{"formula": "VTi2Si2C5", "sg": "P3m1", "case": "+3% biaxial strain in the (11-20) plane, other dimensions held", "xc": "PBEsol", "remark": "doubtful", "total energy per atom referenced to zero strain [meV/atom]": 26.72}
{"formula": "Ir4Mg2SrSi4", "sg": "I-42m", "case": "-1% [100] uniaxial strain", "xc": "PET-MAD-S 1.6 (machine-learned potential)", "total energy per atom referenced to zero strain [meV/atom]": 1.158, "stress along the uniaxial loading direction (positive for tension) [GPa]": -1.978}
{"formula": "AlGa6N3As4", "sg": "Imm2", "case": "applied [010]–[001] shear of +3.38%", "xc": "r²SCAN", "total energy per atom referenced to zero strain [meV/atom]": 4.334, "tangential stress [GPa]": 2.380}
{"formula": "ordered PbS0.5Se0.5", "case": "2D sheet, isotropic in-plane strain of -0.8%", "xc": "CHGNet 0.3.0 (machine-learned potential)", "total energy per atom referenced to zero strain [meV/atom]": 0.587, "avg. in-plane σ2D (tension > 0) [N/m]": -0.265}
{"formula": "Sb2Te3", "sg": "R-3c", "case": "+2% [1-100] uniaxial strain, lateral dimensions fixed", "xc": "r2SCANh", "total energy per atom referenced to zero strain [meV/atom]": -4.565, "stress along the uniaxial loading direction (positive for tension) [GPa]": -0.425}
{"formula": "Ni10RhCo", "sg": "I4/mmm", "case": "applied [001]–[110] shear of +0.75%", "xc": "MACE-MPA-0 (machine-learned potential)", "total energy per atom referenced to zero strain [meV/atom]": 0.272, "tangential stress [GPa]": 1.030}
{"formula": "COS", "sg": "R3m", "case": "-1% isotropic strain within the (10-10) plane", "xc": "LDA", "total energy per atom referenced to zero strain [meV/atom]": 0.648, "average in-plane normal stress (+ tensile, − compressive) [GPa]": -0.391}
{"formula": "HfRb4Se4", "sg": "I-42m", "case": "+2.25% biaxial strain in (001), no Poisson relaxation", "xc": "PBEsol", "total energy per atom referenced to zero strain [meV/atom]": 2.803, "average in-plane normal stress (+ tensile, − compressive) [GPa]": 0.548}
{"formula": "Sb2SSeTe", "sg": "C2/m", "case": "-1% isotropic strain within the (100) plane", "xc": "rev-vdW-DF2", "total energy per atom referenced to zero strain [meV/atom]": 1.571, "average in-plane normal stress (+ tensile, − compressive) [GPa]": -0.879}
{"formula": "BiTiBaNaO6", "sg": "F-43m", "case": "+1% isotropic strain within the (001) plane", "xc": "r²SCAN", "total energy per atom referenced to zero strain [meV/atom]": 2.407, "average in-plane normal stress (+ tensile, − compressive) [GPa]": 3.155}
{"formula": "FeMn3B3C", "sg": "Pm", "case": "+1.6% isotropic strain within the (001) plane", "xc": "PET-OMat-S (machine-learned potential)", "total energy per atom referenced to zero strain [meV/atom]": 5.280, "average in-plane normal stress (+ tensile, − compressive) [GPa]": 6.413}
{"formula": "WY6O12", "sg": "R-3", "case": "-1% [0001] uniaxial strain", "xc": "r²SCAN", "total energy per atom referenced to zero strain [meV/atom]": 1.027, "stress along the uniaxial loading direction (positive for tension) [GPa]": -2.301}
{"formula": "ordered PuSe0.25S0.75", "sg": "Pm-3m", "case": "+1.6% isotropic strain within the (001) plane", "xc": "PBEsol", "remark": "doubtful", "total energy per atom referenced to zero strain [meV/atom]": 7.630}
{"formula": "UCd2O5", "sg": "C2/c", "case": "+2% biaxial strain in the (001) plane", "xc": "PET-MAD-S 1.6 (machine-learned potential)", "total energy per atom referenced to zero strain [meV/atom]": 4.076, "average in-plane normal stress (+ tensile, − compressive) [GPa]": 2.331}
{"formula": "Sn4Se3Te", "sg": "Cmmm", "case": "+1.2% biaxial strain in the (010) plane", "xc": "r²SCAN", "total energy per atom referenced to zero strain [meV/atom]": 3.251, "average in-plane normal stress (+ tensile, − compressive) [GPa]": 1.529}
{"formula": "Al6BAs7", "sg": "R3m", "case": "+0.75% isotropic strain within the (0001) plane", "xc": "PBEsol", "total energy per atom referenced to zero strain [meV/atom]": 1.180, "average in-plane normal stress (+ tensile, − compressive) [GPa]": 1.160}
{"formula": "C32H16B2Co2O8", "sg": "P-1", "case": "+2.4% [100] uniaxial strain", "xc": "rVV10", "total energy per atom referenced to zero strain [meV/atom]": 0.125, "stress along the uniaxial loading direction (positive for tension) [GPa]": 0.205}
{"formula": "post-perovskite Fe2O3", "case": "-1.6% isotropic strain within the (001) plane", "xc": "rigid-ion Morse (force field)", "total energy per atom referenced to zero strain [meV/atom]": 7.252, "average in-plane normal stress (+ tensile, − compressive) [GPa]": -8.257}
{"formula": "Ag3Co6Ru", "sg": "P3m1", "case": "+2.4% [1-100] uniaxial strain", "xc": "HSE06", "remark": "doubtful", "total energy per atom referenced to zero strain [meV/atom]": 2.823, "stress along the uniaxial loading direction (positive for tension) [GPa]": 2.749}
{"formula": "Rb2Si2Se5", "sg": "C2/c", "case": "-3.6% biaxial strain in the (001) plane", "xc": "PET-OMat-S (machine-learned potential)", "total energy per atom referenced to zero strain [meV/atom]": 4.796, "average in-plane normal stress (+ tensile, − compressive) [GPa]": -0.644}
{"formula": "Ir2NpSi2", "sg": "P4/nmm", "case": "+2.25% [001] uniaxial strain, lateral dimensions fixed", "xc": "PET-OMat-S (machine-learned potential)", "remark": "not the ground state", "total energy per atom referenced to zero strain [meV/atom]": 7.014, "stress along the uniaxial loading direction (positive for tension) [GPa]": 5.734}
{"formula": "SnSc6Te10", "sg": "R-3m", "case": "+3% biaxial strain in the (0001) plane, other dimensions held", "xc": "rVV10", "remark": "doubtful: two programs disagree under rVV10", "total energy per atom referenced to zero strain [meV/atom]": 14.68}
{"formula": "Ga3NiCo2", "sg": "P4/mmm", "case": "-1.5% isotropic strain within the (001) plane", "xc": "MACE-MPA-0 (machine-learned potential)", "remark": "doubtful: it relaxed to a cell whose proportions differ from the given one's by over 8%", "total energy per atom referenced to zero strain [meV/atom]": 2.425, "average in-plane normal stress (+ tensile, − compressive) [GPa]": -1.996}
{"formula": "C4H8N10O8", "sg": "P-1", "case": "-3% biaxial strain in the (001) plane", "xc": "r2SCAN+D3(BJ)", "total energy per atom referenced to zero strain [meV/atom]": 2.538, "average in-plane normal stress (+ tensile, − compressive) [GPa]": -1.345}
{"formula": "Heusler GaMnCo2", "case": "+3.6% biaxial strain in (001), no Poisson relaxation", "xc": "PET-OMat-S (machine-learned potential)", "total energy per atom referenced to zero strain [meV/atom]": 33.70, "average in-plane normal stress (+ tensile, − compressive) [GPa]": 11.66}
{"formula": "ordered Mo0.25W0.75Te2", "sg": "Imm2", "case": "-2% isotropic strain within the (010) plane", "xc": "r2SCAN+rVV10", "total energy per atom referenced to zero strain [meV/atom]": 10.73, "average in-plane normal stress (+ tensile, − compressive) [GPa]": -3.376}
{"formula": "PtNa2C6N6", "sg": "P-31m", "case": "+0.5% isotropic strain within the (0001) plane", "xc": "r²SCAN", "total energy per atom referenced to zero strain [meV/atom]": -0.023, "average in-plane normal stress (+ tensile, − compressive) [GPa]": 0.106}
{"formula": "Ti2FeCo2", "sg": "Immm", "case": "-2% uniaxial strain along [001]", "xc": "SevenNet-l3i5 (machine-learned potential)", "total energy per atom referenced to zero strain [meV/atom]": 2.686, "stress along the uniaxial loading direction (positive for tension) [GPa]": -3.127}
{"formula": "MoO3", "sg": "Cmcm", "case": "-1% [010] uniaxial strain", "xc": "r2SCAN+rVV10", "total energy per atom referenced to zero strain [meV/atom]": 0.346, "stress along the uniaxial loading direction (positive for tension) [GPa]": -0.431}
{"formula": "Gd2CN2O2", "sg": "P-3m1", "case": "+1.5% biaxial strain in the (0001) plane, other dimensions held", "xc": "PET-OMat-S (machine-learned potential)", "total energy per atom referenced to zero strain [meV/atom]": 4.735, "average in-plane normal stress (+ tensile, − compressive) [GPa]": 3.337}
{"formula": "ordered In2.5Ga0.5AlNP3", "sg": "Cm", "case": "-2% [001] uniaxial strain", "xc": "MACE-MPA-0 (machine-learned potential)", "total energy per atom referenced to zero strain [meV/atom]": 2.685, "stress along the uniaxial loading direction (positive for tension) [GPa]": -1.971}
{"formula": "WSe3O12", "sg": "C2", "case": "-2% [001] uniaxial strain", "xc": "PET-MAD-S 1.6 (machine-learned potential)", "total energy per atom referenced to zero strain [meV/atom]": 3.388, "stress along the uniaxial loading direction (positive for tension) [GPa]": -5.589}